DFT (r2SCAN) predicts that He diffusing interstitially in tetragonal tungsten silicide (WSi2) [I4/mmm] (highest saddle point for diffusion in the (001) plane, He coordinated by 2 Si) has a ħω of He (softer of two modes perpendicular to the path, fixed host) of 67 meV and a ħω of He (stiffer of two modes perpendicular to the path, fixed host) of 107 meV.